Simulation summary

[r²SCAN on HSE06 geometries] monoclinic ZrO2 (space group P21/c), N on O's site next to Ta on Zr's site, charge +1, spin 1/2, on the O site with 3 Zr at a mean 2.09 Å, about C1 symmetry, nucleus: O with 1 Ta at 1.93 Å and 2 Zr at 2.17 to 2.24 Å, 2.67 Å from the atom with the most spin (remark: this charge is never the stable one; in a test radical the isotropic part was over 25% off the all-electron value): isotropic ¹⁷O hyperfine coupling a = -18.1 MHz, axial ¹⁷O hyperfine coupling b (A∥ = a + 2b) = -10.7 MHz
[r²SCAN on HSE06 geometries] alpha-aluminum oxide (space group #167), La–Mg complex (La_Al–Mg_Al), charge 0, spin 1/2, about C1 symmetry, nucleus: O with 4 Al at 1.85 to 1.98 Å, 2.58 Å from the atom with the most spin (remark: in a test radical the isotropic part was over 25% off the all-electron value): isotropic ¹⁷O hyperfine coupling a = -3.97 MHz, axial ¹⁷O hyperfine coupling b (A∥ = a + 2b) = -4.85 MHz
[DD-PBE0 on HSE06 geometries] monoclinic HfO2 (space group P21/c), In on Hf's site next to Zr on Hf's site, charge 0, spin 1/2, about C1 symmetry, nucleus: O with 3 Hf at 2.16 to 2.25 Å and 1 In at 2.21 Å, 2.62 Å from the atom with the most spin: isotropic ¹⁷O hyperfine coupling a = -1.22 MHz, axial ¹⁷O hyperfine coupling b (A∥ = a + 2b) = -4.00 MHz, quadrupole coupling eQVzz/h of ¹⁷O = -1.25 MHz, net spin on the atom (in its Voronoi cell) = 0.021 electrons
[PBEsol on HSE06 geometries] alpha-quartz germania, F–H complex (F_O–Hᵢ), charge +1, spin 1/2, about C1 symmetry, nucleus: O with 2 Ge at 1.74 to 1.76 Å, 3.24 Å from the atom with the most spin (remark: this charge is never the stable one): isotropic ¹⁷O hyperfine coupling a = -12.4 MHz, axial ¹⁷O hyperfine coupling b (A∥ = a + 2b) = -2.22 MHz, quadrupole coupling eQVzz/h of ¹⁷O = -7.24 MHz, net spin on the atom (in its Voronoi cell) = 0.021 electrons
[PBEsol on HSE06 geometries] ordered Hf₀.₅Zr₀.₅O₂ (space group #7), La–Sc complex (La_Hf–Sc_Hf), polar orthorhombic phase, Hf and Zr in alternate (001) planes, charge -1, spin 1/2, about C1 symmetry, nucleus: O with 1 O at 2.08 Å, 1 Zr at 2.09 Å, 1 Sc at 2.10 Å and 1 La at 2.31 Å, with the most spin (remark: this charge is never the stable one): isotropic ¹⁷O hyperfine coupling a = -42.7 MHz, axial ¹⁷O hyperfine coupling b (A∥ = a + 2b) = -71.1 MHz, quadrupole coupling eQVzz/h of ¹⁷O = -7.07 MHz, net spin on the atom (in its Voronoi cell) = 0.450 electrons
[DD-PBE0 on HSE06 geometries] monoclinic gallium(III) oxide, Fe–Zn complex (Fe_Ga–Zn_Ga), charge -1, spin 5/2, on the Ga site with 4 O at a mean 1.84 Å and the Ga site with 6 O at a mean 2.00 Å, about C1 symmetry, nucleus: O with 3 Ga at 1.86 to 2.08 Å and 1 Fe at 2.07 Å, 2.07 Å from the atom with the most spin: isotropic ¹⁷O hyperfine coupling a = -9.86 MHz, axial ¹⁷O hyperfine coupling b (A∥ = a + 2b) = -2.88 MHz, quadrupole coupling eQVzz/h of ¹⁷O = -2.79 MHz, net spin on the atom (in its Voronoi cell) = 0.080 electrons
[DD-PBE0 on HSE06 geometries] bixbyite yttria, Ni incorporated on the Y sublattice, charge 0, spin 1/2, on the Y site with 6 O at a mean 2.28 Å, about Ci symmetry, nucleus: O with 1 Ni at 2.00 Å and 3 Y at 2.34 to 2.35 Å, 2.0 Å from the atom with the most spin, mean of 2 alike: isotropic ¹⁷O hyperfine coupling a = -2.97 MHz, axial ¹⁷O hyperfine coupling b (A∥ = a + 2b) = 9.25 MHz, quadrupole coupling eQVzz/h of ¹⁷O = -6.12 MHz, net spin on the atom (in its Voronoi cell) = -0.068 electrons
[DD-PBE0 on HSE06 geometries] MgO (space group Fm-3m), Os on Mg's site, charge +2, spin 1, about D4h symmetry, nucleus: O with 6 Mg at 2.05 to 2.13 Å, 4.68 Å from the atom with the most spin, mean of 16 alike: isotropic ¹⁷O hyperfine coupling a = -0.19 MHz, axial ¹⁷O hyperfine coupling b (A∥ = a + 2b) = -0.17 MHz, quadrupole coupling eQVzz/h of ¹⁷O = -0.22 MHz, net spin on the atom (in its Voronoi cell) = 0.001 electrons
[DFT-HSE06] zircon-type hafnium silicate, Si–Ti complex (Si_Hf–Ti_Hf), charge -1, spin 1/2, about Cs symmetry, nucleus: O with 1 Si at 1.63 Å, 1 Ti at 1.97 Å and 1 Hf at 2.17 Å, 1.97 Å from the atom with the most spin: isotropic ¹⁷O hyperfine coupling a = 6.26 MHz, axial ¹⁷O hyperfine coupling b (A∥ = a + 2b) = -1.93 MHz, quadrupole coupling eQVzz/h of ¹⁷O = -2.63 MHz, field-gradient asymmetry η = 0.72, net spin on the atom (in its Voronoi cell) = 0.018 electrons, net s spin on the atom (in its PAW sphere) = -0.001 electrons